Calculated properties

ZnScBi (P4/nmm) was studied in GGA-PBEsol, where its N(E) within ~0.2 eV of EF equals 0.608 states/eV per atom.

Within vdW-DF3-opt1, In2Te (Fmm2) is found to have a N(E) within ~0.2 eV of EF of 0.302 states/eV per atom and an average vF of 6.713 10⁵ m/s.

Within rev-vdW-DF2, Ta2SiSeTe (P3m1) (+2% strain along [1-100], no Poisson relaxation) is found to have a N(E) within ~0.2 eV of EF of 0.282 states/eV per atom, a ΔE vs. the undeformed cell of 3.631 meV atom⁻¹ and a uniaxial stress σ (positive in tension) of 2.684 GPa.

MgAu2Ga (Fm-3m) was studied in HSE06, where its N(E) within ~0.2 eV of EF equals 0.222 states/eV per atom.

Within r2SCAN-L, Ta4Nb3W (P4/mmm) (uniaxially strained by +1.6% along [100]) is found to have a N(E) within ~0.2 eV of EF of 1.299 states/eV per atom.

Within LDA, VNiGe (P-6m2) ([0001], [1-100] shear strain component = +3%) is found to have a N(E) within ~0.2 eV of EF of 1.051 states/eV per atom and an average vF of 1.838 10⁵ m/s.

Within optB88-vdW, ZrV2C2 (R-3m) is found to have a N(E) within ~0.2 eV of EF of 0.456 states/eV per atom.

Within vdW-DF-C09, Cu6NAsBi2 (Fm-3m) is found to have a N(E) within ~0.2 eV of EF of 0.795 states/eV per atom.

Within HSE06, CaIn2Sb (P4/mmm) (under an applied pressure of 3 GPa) is found to have a N(E) within ~0.2 eV of EF of 0.433 states/eV per atom.

TaVCN (R-3m) was studied in GGA-PBEsol, where its N(E) within ~0.2 eV of EF equals 0.404 states/eV per atom.

NpAsTe (P4/nmm) (+3% strain along [001], no Poisson relaxation) was studied in BEEF-vdW, where its N(E) within ~0.2 eV of EF equals 1.788 states/eV per atom, its near-EF spin polarization equals 89.69 %, its largest local spin magnetic moment μ_spin equals 3.744 Bohr magnetons, its ΔE vs. the undeformed cell equals 5.420 meV atom⁻¹ and its uniaxial stress σ (positive in tension) equals 2.075 GPa.

Within LDA, Au2SnBi (Pmmn) (remark: doubtful: the average over energy may be far from the value at the Fermi level itself, and can even change the other way) is found to have a N(E) within ~0.2 eV of EF of 0.434 states/eV per atom.

Within WC, Au6In (R-3) is found to have a N(E) within ~0.2 eV of EF of 0.316 states/eV per atom.

ZnSnS (P3m1) (keeping the HgSnS lattice) was studied in MS2, where its N(E) within ~0.2 eV of EF equals 0.358 states/eV per atom and its average vF equals 6.324 10⁵ m/s.

Nb2CoCu (I4/mmm) was studied in SG4, where its N(E) within ~0.2 eV of EF equals 0.900 states/eV per atom.

Within HSE06, Ir3Ru4 (Imm2) is found to have a N(E) within ~0.2 eV of EF of 0.731 states/eV per atom.

Within LDA, HfTiRuNi (P4mm) is found to have a N(E) within ~0.2 eV of EF of 0.841 states/eV per atom and an average vF of 3.247 10⁵ m/s.

Within PBEsol+SOC, FeCo2Sn (P4/mmm) (-1.6% equibiaxial strain in (001)) is found to have a N(E) within ~0.2 eV of EF of 0.969 states/eV per atom, a largest local spin magnetic moment μ_spin of 2.723 Bohr magnetons and a maximum absolute local orbital moment of 0.074 Bohr magnetons.

Within SG4, In2Ga2STe5 (Cm) is found to have a N(E) within ~0.2 eV of EF of 0.062 states/eV per atom.

Within vdW-DF2, Nb3Ni2 (P63/mmc) ([11-20], [0001] shear strain component = +2.25%) is found to have a N(E) within ~0.2 eV of EF of 1.285 states/eV per atom.

PuGe2 (P6/mmm) was studied in LDA (remark: not the ground state), where its N(E) within ~0.2 eV of EF equals 2.406 states/eV per atom, its average vF equals 1.217 10⁵ m/s, its near-EF spin polarization equals 77.79 % and its largest local spin magnetic moment μ_spin equals 4.943 Bohr magnetons.

Within GGA-PBEsol, YCo2Ge2 (I4/mmm) is found to have a N(E) within ~0.2 eV of EF of 0.649 states/eV per atom.

Mo2NbSe2Te4 (P3m1) was studied in SCAN+rVV10, where its N(E) within ~0.2 eV of EF equals 0.522 states/eV per atom.

Sr4Zn3Si (Pmm2) was studied in optPBE-vdW, where its N(E) within ~0.2 eV of EF equals 0.785 states/eV per atom.